First-principles data

formula  space group  method  result
TaCoAl  P-62m  r2SCAN meta-GGA  ⟨V_Bader⟩(Ta) 15.4 Å3; ⟨V_Bader⟩(Co) 19.4 Å3; ⟨V_Bader⟩(Al) 7.6 Å3
ZrWIr6  P-6m2  r2SCAN meta-GGA  ⟨V_Bader⟩(Zr) 10.8 Å3; ⟨V_Bader⟩(W) 12.4 Å3; ⟨V_Bader⟩(Ir) 16.1 Å3
W2CoIr5  Amm2  r2SCAN meta-GGA  normalized volume derivative of the magnetic moment, (V/M)(dM/dV) 2.11; bulk modulus B 346 GPa
Pr2Fe2Si2C  C2/m  r2SCAN meta-GGA  elastic tensor component C11 199 GPa; elastic tensor component C12 30.8 GPa; elastic tensor component C13 29.5 GPa; elastic tensor component C22 212 GPa; elastic tensor component C23 69.0 GPa; elastic tensor component C33 154 GPa
ZrTi3  Cmcm  r2SCAN meta-GGA  shear modulus 45.5 GPa; E 120 GPa; ν 0.32; theoretical density 5.16 g/cc; bulk modulus B 108 GPa; Ranganathan–Ostoja-Starzewski anisotropy index 0.04
LaPdAg4  F-43m  r2SCAN meta-GGA  volume-normalized absorption cross section of a small nanosphere in water (400–700 nm) 26 μm²/μm³; volume-normalized absorption cross section of a small nanosphere in water (700–1350 nm) 6.1 μm²/μm³
KAgB2Cl8  R-3  r2SCAN meta-GGA  centre of gravity of the occupied Cl 3p states with respect to the top of the valence band -2.42 eV
Ba3MgRu2O9  P63/mmc  r2SCAN meta-GGA  ⟨V_Bader⟩(Ba) 21.8 Å3; ⟨V_Bader⟩(Mg) 4.6 Å3; ⟨V_Bader⟩(Ru) 9.7 Å3; ⟨V_Bader⟩(O) 12.8 Å3